Computed values

DFT (PBE) gives an ultrathin sheet of As4 S3 Se3 (remark: doubtful) an ionization potential of 5.25 eV.
optB88-vdW gives an ultrathin sheet of monoclinic Bi2 S1 Sb2 Se1 Te4 (space group Cm) (2 layers) (remark: doubtful) an ionization potential of 6.01 eV.
RPBE predicts that the (100) surface of YSc2InN4 (space group I-4m2) (4.6 Å film) has an ionization potential of 3.14 eV.
HSE06@PBE gives a (100)-oriented tetragonal Ga1 O4 P1 surface (space group I$\bar{4}$) (10.0 Å film) an ionization potential of 9.79 eV.
PW91 predicts that a (10$\bar{1}$1)-oriented trigonal As2 Ca1 Zn2 surface (space group P$\bar{3}$m1) (12.9 Å film) has an ionization potential of 4.67 eV.
DFT-LDA predicts that the (110) surface of BeTe (space group F-43m) (9.9 Å film) has an ionization potential of 5.52 eV.
DFT (PBE) gives a (11$\bar{2}$0)-oriented rhombohedral Al1 O3 Y1 surface (space group R$\bar{3}$c) (8.0 Å film) an ionization potential of 6.37 eV.
DFT (PBEsol) gives the (11-20) surface of ScInN2 (space group P3m1) (3.5 Å film) an ionization potential of 4.55 eV.
PBE0@PBE gives the (11-20) surface of MgCdZnTe3 (space group P3m1) (6.8 Å film) an ionization potential of 6.30 eV.
DFT (PBEsol) gives a (11$\bar{2}$0)-oriented rhombohedral Al1 Ga1 P1 Sb1 surface (space group R3m) (4.1 Å film) an ionization potential of 5.41 eV.
DFT (PBEsol) predicts that a (001)-oriented scheelite-type YVO$_{4}$ surface (11.1 Å film) has an ionization potential of 7.28 eV.
HSE06@PBE predicts that an ultrathin sheet of rhombohedral Bi1 Sb1 Se1 Te2 (space group R3m) (2 layers) (remark: doubtful) has an ionization potential of 5.56 eV.
PBE0@PBE gives a (0001) film of Ge3N4 (about 8 Å thick, with Sb for the outermost N) an ionization potential of 6.03 eV.
DFT (PBE) predicts that an ultrathin sheet of hexagonal S1 Se1 Ti1 (space group P6$_{3}$mc) (2 layers) (remark: doubtful) has an ionization potential of 6.19 eV.
r2SCAN meta-GGA gives a (11$\bar{2}$0)-oriented hexagonal O1 Te2 Y2 surface (space group P$\bar{6}$m2) (6.0 Å film) an ionization potential of 4.46 eV.
DFT (PBE) gives a (110)-oriented monoclinic Ga$_{2}$O$_{3}$ surface (6.0 Å film) an ionization potential of 7.24 eV.